With r²SCAN+D3(BJ)-ATM, we obtain for tetragonal trilithium niobate (Li<sub>3</sub>NbO<sub>4</sub>) [#139] (under biaxial strain of +1.5% in the (110) plane) a total energy per atom referenced to zero strain of 3.058 meV/atom and a mean in-plane stress (negative in compression) of 3.645 GPa.
Calculations on cubic Sc-Ag compound ScAg<sub>5</sub> [#216] with hybrid DFT (HSE06) yield a Hill-averaged shear modulus G<sub>H</sub> of 29.81 GPa, a Young's modulus (Voigt–Reuss–Hill average) of 80.26 GPa, a C<sub>11</sub> of 119.3 GPa, a C<sub>12</sub> of 70.97 GPa, a C<sub>44</sub> of 34.29 GPa and a ν (Hill average) of 0.346.
With DFT (r2SCAN), we obtain for BaSrBiInS5 [Cmc21] a m<sub>e</sub>* of 0.31 m_0.
With HSE06+D3(BJ), we obtain for monoclinic vanadium zinc bromide VZnBr<sub>4</sub> [#12] (remark: not the ground state) a calculated band gap of 2.91 eV.